crystal; case; theory; remark; reaction threshold energy from thermochemistry at 0 K [eV]
polar dissociation of an isolated CoI(CO) molecule to CoI⁻ and CO⁺ by electron impact; -; CCSD(T)//ωB97X-D3(BJ); "not checked against measurements; a ground state's spin is unsure"; 14.34
gas-phase dissociative ionization e⁻ + Rh(C4H6) → Rh⁺ + 1,3-C4H6 + 2 e⁻; ligand: butadiene; r2SCAN-D4//ωB97X-D3(BJ); "not checked against measurements; an atom's spin-orbit lowering may be too small"; 9.94
gas-phase DEA channel CF2CFCF2 + e⁻ → C2F3⁻ + CF2; parent molecule: pentafluoroallyl radical; CCSD(T)//ωB97X-D3(BJ); not checked against measurements; 0.77
gas-phase dissociative electron attachment e⁻ + phenol → Ph⁻ + OH; -; r2SCAN-D4//ωB97X-D3(BJ); not checked against measurements; 3.68
electron-impact cracking of AsO2(OH) gas to AsO2⁺ + OH + 2e⁻; -; PBE0-D3(BJ)//ωB97X-D3(BJ); not checked against measurements; 13.77
free-electron attachment to vapor-phase CF3CH=CF2 with dissociation into CF3CHCF and F⁻; parent molecule: 1,1,3,3,3-pentafluoropropene; r2SCAN-D4//ωB97X-D3(BJ); not checked against measurements; 2.09
fragmentation of gaseous TaCl4(NSi2H6) into TaCl4 and NSi2H6⁻ upon electron capture; -; ωB97M-V//ωB97X-D3(BJ); not checked against measurements; 0.85
electron-induced cleavage of a free Mo(CO)(NO) molecule into neutral Mo(NO), the CO⁺ fragment ion and 2 outgoing electrons; -; CCSD(T)//ωB97X-D3(BJ); "not checked against measurements; some of this molecule's thresholds have a large triples correction; a ground state's spin is unsure; spin-contaminated"; 15.24